Computed values

formula & system & theory & remark & ¹⁷O quadrupolar coupling constant C_Q [MHz] \\
\hline
low-density amorphous InGaZnO$_{4}$ (5.53 g/cm³) & O atom (bonded to 1 In and 2 Ga at 1.84 to 2.15 Å), pristine structure from quench run 6 & LAK on r²SCAN geometries & such values missed their lab check; a learned potential made the glass & 5.45 \\